Within DFT-PBEsol, indium(I) bromide (space group Cmcm) ((010)-plane biaxial strain: -4.5%, cell clamped out of plane) (remark: without LO-TO splitting) is found to have a highest phonon wavenumber at q = 0 (without LO–TO splitting) of 112 cm⁻¹.

CH4N2S (space group P21/c) (at 4 GPa) was studied in HISS, where its theoretical E_g equals 5.7 eV.